| crystal | space group | theory | intraband plasma frequency [eV] | Fermi-surface rms average of v_F [×10⁵ m/s] | λ × ρ_0 [×10⁻¹⁶ Ω m²] | lowest plasma frequency ω_p [eV] | ħω_p (max) [eV] | ρλ along the most favorable axis [×10⁻¹⁶ Ω m²] |
|---|---|---|---|---|---|---|---|---|
| Mn3S8Y3 | R-3m, #166 | r²SCAN | 1.12 | 2.43 | 102 | 0.85 | 1.23 | 87.6 |
| GaNiYb | Pnma, #62 | r²SCAN | 3.25 | 2.52 | 12.9 | 2.35 | 3.84 | 9.21 |
| In3Mg3Pd2Rh | P-62m, #189 | r²SCAN | 5.08 | 6.84 | 14.1 | 4.64 | 5.28 | 13.7 |
| VNi9In2 | P4/mmm | r²SCAN | 2.45 | 2.26 | 22.5 | 2.10 | 2.61 | 20.7 |
| Ba2Mg4SnGe3 | P-4m2 | r²SCAN | 4.27 | 9.88 | 31.6 | 0.48 | 5.22 | 21.3 |
| RuCuZn3 | Cmcm | r²SCAN | 4.24 | 4.91 | 14.5 | 3.90 | 4.56 | 12.1 |
| IrSnY | Pnma, #62 | r²SCAN | 3.87 | 5.02 | 17.7 | 2.98 | 4.40 | 13.4 |
| CuSe2Zn | P3m1, #156 | r²SCAN | 3.28 | 4.38 | 20.6 | 2.71 | 3.53 | 17.5 |
| ordered LaSb0.25As0.75 | Pmmm, #47 | r²SCAN+rVV10 | 0.52 | 3.01 | 607 | 0.49 | 0.56 | 549 |
| Ca2Zn | I4/mcm, #140 | r²SCAN | 4.48 | 5.56 | 14.7 | 4.32 | 4.80 | 14.1 |
| LaIrAl2 | Cmcm | r²SCAN | 3.72 | 3.95 | 15.6 | 3.21 | 4.06 | 13.9 |
| Sr2Rh9B6 | P6/mmm | r²SCAN | 4.31 | 6.75 | 18.5 | 3.52 | 5.56 | 12.3 |